Computed values

Mg2Ti7O15 (P21/m) by HSE → calculated direct band gap 0.19 eV
monoclinic SbP₄O₁₂ (P2₁) by r²SCAN → calculated direct band gap 0.56 eV, calculated band gap with SOC 0.49 eV
rhombohedral NaAgMn₂Cl₆ (R3) by HSE → calculated direct band gap 4.87 eV
tetragonal SrCaSi (P4/nmm) by HSE → calculated direct band gap 0.94 eV, calculated band gap with SOC 0.85 eV
hexagonal Sr₅P₃F (P6₃/mcm) by HSE → calculated direct band gap 1.51 eV, calculated band gap with SOC 1.51 eV
Na2TlAlO4 (I-4) by r²SCAN → calculated direct band gap 2.36 eV, calculated band gap with SOC 2.01 eV
Sn4GeTe5 (R-3m) by HSE → calculated direct band gap 0.19 eV, calculated band gap with SOC 0.00 eV
monoclinic C₇H₁₄AgF₃O₃S₄Si (P2₁) by HSE → calculated direct band gap 4.71 eV, calculated band gap with SOC 4.70 eV
monoclinic BaHgBr₆ (P2/m) by HSE → calculated direct band gap 2.74 eV, calculated band gap with SOC 2.43 eV, calculated minimum direct band gap with spin-orbit coupling 2.70 eV
TlHSO4 (P21/c) by r2SCAN+rVV10 → calculated direct band gap 5.04 eV, calculated band gap with SOC 4.72 eV
triclinic C₁₂H₁₃N₃O (P-1) by HSE → calculated direct band gap 3.97 eV, calculated band gap with SOC 3.94 eV
monoclinic Cs₄CuAuP₂ (C2/m) by HSE → calculated direct band gap 1.54 eV, calculated band gap with SOC 1.39 eV, calculated minimum direct band gap with spin-orbit coupling 1.50 eV
CdI2-type vanadium diiodide by GW (G0W0@r2SCAN) → calculated direct band gap 3.25 eV, calculated band gap with SOC 3.14 eV, Z factor at the valence band edge 0.69, CBM quasiparticle weight Z 0.70
Sr(OH)Cl (P63mc) by GW (G0W0@r2SCAN) → calculated direct band gap 8.13 eV, Z factor at the valence band edge 0.79, CBM quasiparticle weight Z 0.87, calculated band gap with SOC 8.11 eV, calculated minimum direct band gap with spin-orbit coupling 8.11 eV
cubic Rb₃SbS₃ (P2₁3) by HSE → calculated direct band gap 3.66 eV, calculated band gap with SOC 3.53 eV, calculated minimum direct band gap with spin-orbit coupling 3.61 eV
monoclinic Ag₂HgSnSe₂S₂ (C2) by HSE → calculated direct band gap 0.75 eV, calculated band gap with SOC 0.71 eV, calculated minimum direct band gap with spin-orbit coupling 0.71 eV